We ran LAK on r²SCAN geometries on an O atom (bonded to 2 In, 1 Ga and 1 Zn; 3.93 Å from the defect) at interstitial H (charge -1; as H on metal; nearest metals In at 1.9 Å, In at 1.9 Å, Zn at 2.9 Å, Ga at 3.1 Å and Zn at 3.7 Å) in amorphous InGaZnO4 generated with a cooling rate of 270 K/ps (remark: such values missed their lab check; a learned potential made the glass; usually not the lowest form at this charge; the sign means little, as η is near 1) and found that its ¹⁷O quadrupole coupling C_Q (eQV_zz/h) is -2.82 MHz.